crystal; symmetry; method; volume [Å³ per atom]
K2HgGeSe4; I-42m; HSE; 28.6